Calculations on an O atom (neighbours Ga at 1.88 Å (which has 4 O), Ga at 1.91 Å (4 O), Ga at 2.10 Å (5 O), Zn at 2.13 Å (5 O)) in non-crystalline In–Ga–Zn oxide with [In]:[Ga]:[Zn] = 1:3:2 (defect-free, quenched sample 4, 1 eV broadening, energy scale calibrated to ZnO's measured peak) with r²SCAN with half a core hole (remark: such values missed their lab check; a learned potential made the glass) yield an O K-edge absorption onset at a cross section of 0.25 Mb of 533.09 eV, an O K-edge XAS centroid (528–548 eV) of 539.21 eV, a 1st peak energy in O K-XANES (of 2 peaks) of 535.3 eV and an O K-edge absorption peak energy (2nd of 2 peaks) of 539.3 eV.
With harmonic transition-state theory on rev-vdW-DF2, we obtain for the reaction CH3CH* → CH2CH* + H* on Ru/Si-terminated CsCl-type RuSi(110) (remark: this method missed its lab check on barriers) a log10 of the forward rate constant in s⁻¹ at 200 °C of 9.6, a log10 of the forward rate constant in s⁻¹ at 300 °C of 10.1, a log10 of the forward rate constant in s⁻¹ at 400 °C of 10.5 and a base-10 logarithm of the per-site reverse rate constant in s⁻¹ at 300 °C and unit coverages of 8.0.
Calculations on Ru(CO)3 adsorbed on Ru(0001) precovered with 12.6 O per nm² (1.59 nm² cell) with RPBE//rev-vdW-DF2 (remark: the same calculation in rev-vdW-DF2 missed its lab check on clean surfaces; the clean surface's cell may differ in width; it binds differently on the clean surface) yield a ΔΔE_ads vs. clean surface (positive = weaker binding) of 1.39 eV.
With r²SCAN+rVV10, we obtain for a cluster of 5 Ru atoms on pristine, unpassivated wurtzite ZnO(10-10) (lowest heaped or upright form) a shortest Ru-Ru bond length in the cluster of 2.23 angstrom, a nearest-neighbor distance to a surface O atom of 2.13 angstrom, a net atomic charge summed over the cluster, Bader method of 0.89 e, a Hirshfeld-partitioned net spin moment on the supported cluster of 1.0 Bohr magnetons and a cluster–support adhesion energy, E_adh (gas-phase cluster fixed in the adsorbed geometry as reference, positive for binding) of 6.55 eV.
With harmonic transition-state theory on r²SCAN+rVV10//rev-vdW-DF2, we obtain for decomposition of chemisorbed HI into hydrogen and iodine adatoms on Rh(111) pre-covered with 6.0 iodine atoms per nm² (1.01 nm² cell) (remark: the same calculation in rev-vdW-DF2 missed its lab check on clean surfaces' barriers; the saddle is mainly another motion than the bond's breaking; the slab's lower magnetic state isn't used) a log10 of the forward rate constant in s⁻¹ at 200 °C of 11.3, a log10 of the forward rate constant in s⁻¹ at 300 °C of 11.7, a log10 of the forward rate constant in s⁻¹ at 400 °C of 11.9 and a base-10 logarithm of the per-site reverse rate constant in s⁻¹ at 300 °C and unit coverages of 3.3.
Calculations on Pt substituting for one Al atom in the top layer of Al/Ru-terminated RuAl(110) with r²SCAN+rVV10 on rescaled rev-vdW-DF2 geometries (remark: the same calculation in rev-vdW-DF2 missed its lab check on pure metals; the slab may have a lower magnetic state) yield a Pt_Al defect formation energy with chemical potentials from solid Pt and solid Al of 1.57 eV and a segregation energy relative to the equivalent site 4.2 Å below the surface (negative if this site is favored) of -0.33 eV.
With LAK ΔSCF on r²SCAN geometries, we obtain for amorphous indium gallium oxide with an atomic In:Ga ratio of 3:1 (defect-free, quenched sample 4) (remark: such values missed their lab check; a learned potential made the glass) a change in the mean O 1s − In 3d binding energy difference relative to crystalline In2O3 of -0.01 eV and a change in the average O 1s − Ga 2p binding energy difference relative to crystalline β-Ga2O3 of -0.30 eV.
Calculations on the reaction SiCl2(g) + CH3* → CH2(SiHCl2)* (insertion in a surface bond) at a surface Si atom on 4H-SiC(0001) with all other sites capped by H (a neighbouring Si bears H, 0.98 nm² cell) with transition-state theory on ωB97M-V//r²SCAN+rVV10 with a CCSD(T) cluster correction (remark: not checked against measurements) yield a log₁₀ of the rate of crossing the barrier from the gas, per free site, in s⁻¹, at p = 1 Torr and T = 1100 °C of -4.8, a log₁₀ of the rate of crossing the barrier from the gas, per free site, in s⁻¹, at p = 1 Torr and T = 1350 °C of -3.7 and a log₁₀ of the rate of crossing the barrier from the gas, per free site, in s⁻¹, at p = 1 Torr and T = 1600 °C of -2.8.
With rev-vdW-DF2 on r²SCAN+rVV10 geometries, we obtain for one NO molecule in amorphous SiOCN containing 11 atomic percent hydrogen (modeled as Si40O40N18C10H14) (at one cell's lowest site, centred 2.69 Å from the nearest atom of the undisturbed glass, closest contact N to H 2.44 Å) (remark: not checked against measurements; the glass is a bond-switching model; the search can miss sites where the gas takes an electron or reacts) an incorporation energy E_inc (free-gas reference, negative means bound) of -0.37 eV.
Calculations on CH3 adsorbed on the clean TiN(100) surface (coverage 0.86 per nm², intact) with vdW-DF2 (remark: the same calculation in r2SCAN+rVV10 missed its lab check) yield an Ead (negative values indicate attraction to the surface) of -1.75 eV.
Calculations on an O atom (neighbours Ga at 1.75 Å (which has 3 O), Ga at 1.90 Å (4 O), Zn at 1.96 Å (4 O); 2.95 Å from the defect) at an O vacancy (charge +2; the missing O was bonded to 2 In and 1 Ga; nearest metals In at 2.4 Å, Ga at 2.5 Å, In at 2.6 Å, Ga at 3.2 Å and In at 3.4 Å) in InGaZnO4 (amorphous, low density, 5.24 g/cm³) with HSE06 ΔSCF on r²SCAN geometries (remark: not checked against measurements; a learned potential made the glass; without the cell's charged background, about 0.2 eV higher per unit of positive charge) yield an O 1s core-level binding energy shift relative to the O average in the defect-free film of 1.38 eV.
Calculations on gaseous ZrCl4(SMe2) (name: tetrachloro(dimethyl sulfide)zirconium) with binary-encounter-Bethe (BEB) theory on Hartree-Fock orbitals with an ωB97M-V threshold (remark: not checked against measurements; Hartree-Fock's electronic state may differ from DFT's) yield a σ_max (total electron-impact ionization) of 24.3 Å² and an electron kinetic energy at the ionisation cross-section peak (E_peak) of 72 eV.